Computed values

formula  space group  method  E_form [eV per atom]
cubic strontium manganite  -  hybrid DFT (HSE06)  -2.26
Ge3As2  R-3m, #166  optB86b-vdW  0.08
CdZnMo2N4  P-3m1, #164  DFT (r2SCAN)  -0.29
Al32O47  C2, #5  DFT (r2SCAN)  -3.25